DFT results

When ordered PtSnMo$_{0.5}$W$_{0.5}$S$_6$ (C2, no. 5) is calculated with HSE06, the computed band gap is 0.5 eV. When ordered Au$_2$Sn$_{0.5}$Ge$_{0.5}$Sb (Imma, no. 74) (ordered, space group Imma, 62% unlike pairs) is calculated with r2SCAN, the volume is 22 Å³/atom. We ran r2SCAN on ordered In$_{0.5}$Al$_{0.5}$P$_{0.25}$As$_{0.75}$ (P3m1, no. 156) and found that its computed band gap is 1.0 eV. When LiTlTiF6 (P312) is calculated with SevenNet-0 (machine-learned potential), the lowest optical phonon at the zone centre (negative if imaginary) is 50.27 cm⁻¹. We ran MACE-MPA-0 (machine-learned potential) on AlHfMo$_3$Nb$_3$ (R3, no. 146) and found that its lowest optical phonon at the zone centre (negative if imaginary) is 85.82 cm⁻¹. We ran r2SCAN on Al$_4$CN$_3$Ti$_8$ (P-3m1, no. 164) (uniaxially strained by -2% along [1-100]) and found that its density of states within about 0.4 eV of the Fermi level is 0.416 states/eV per atom, its energy relative to the unstrained cell is 5.056 meV/atom and its uniaxial stress, positive in tension is -6.328 GPa. We ran r2SCAN on GaMn$_2$Ta (Fm-3m, no. 225) and found that its density of states within about 0.2 eV of the Fermi level is 0.632 states/eV per atom, its mean Fermi velocity is 3.535 10⁵ m/s, its spin polarisation near the Fermi level is -2.67 %, its shear modulus (Hill average) is 60.54 GPa, its Young's modulus (Hill average) is 154.3 GPa and its elastic constant C11 is 152.8 GPa. When AgCu$_6$Ni$_2$Sn$_3$ (Imm2, no. 44) (20 GPa) is calculated with r2SCAN, the longest distance from Ag to its first shell of neighbours is 2.689 Å and the change in volume is -10.59 %. We ran r2SCAN on ordered Sn$_3$Al$_{0.5}$Ga$_{0.5}$N (Amm2, no. 38) (remark: doubtful) and found that its density of states within about 0.2 eV of the Fermi level is 0.359 states/eV per atom. We ran EAM (force field) on CoNi (Pmma) (at 20 GPa) and found that its volume is 10 Å³/atom. We ran PBEsol on CaO$_4$Ru (I4$_1$/a, no. 88) (remark: not the ground state) and found that its volume is 13 Å³/atom. We ran LDA on CdGe$_2$Mn$_3$ (P6/mmm, no. 191) and found that its elastic constant C13 is 84.42 GPa, its elastic constant C33 is 259.0 GPa, its elastic constant C44 is 82.64 GPa, its largest spin moment on one atom is 1.834 μB, its magnetocrystalline anisotropy (positive for an easy axis) is -0.068 meV/atom and its magnetocrystalline anisotropy per volume (positive for an easy axis) is -0.732 MJ/m³. We ran r2SCAN on Hf$_3$MoSe$_6$ (R-3, no. 148) and found that its density of states within about 0.2 eV of the Fermi level is 0.427 states/eV per atom, its spin polarisation near the Fermi level is 2.49 % and its largest spin moment on one atom is 1.558 μB. When COTe (R3m, no. 160) is calculated with SCAN0, the computed smallest direct gap is 5.014 eV. When yttrium aluminum chloride (YAlCl6) (C2) ((001) biaxial strain, ε = +1%) is calculated with HSE06+D3, the computed smallest direct gap is 5.960 eV, the energy relative to the unstrained cell is 0.820 meV/atom and the mean in-plane stress, positive in tension is 0.617 GPa. We ran rev-vdW-DF2 on Te$_4$TiW (Cmm2, no. 35) and found that its volume is 26 Å³/atom.